Crystal  Case  Functional  Result
gaseous AlMe2(nPr)  name: dimethyl(propyl)aluminium  ωB97M-V//ωB97X-D3(BJ)  C 2p share of the orbital emptied by vertical ionization 73 %; H 1s share of the orbital emptied by vertical ionization 12 %; Al 3p share of the orbital emptied by vertical ionization 9 %; root-mean-square radius of the orbital emptied by vertical ionization 2.0 Å
gaseous C2H3F  name: fluoroethylene  ωB97M-V//ωB97X-D3(BJ)  C 2p share of the orbital emptied by vertical ionization 81 %; F 2p share of the orbital emptied by vertical ionization 15 %; share of the orbital emptied by vertical ionization that lies outside the free atoms' occupied shells 5 %; root-mean-square radius of the orbital emptied by vertical ionization 1.3 Å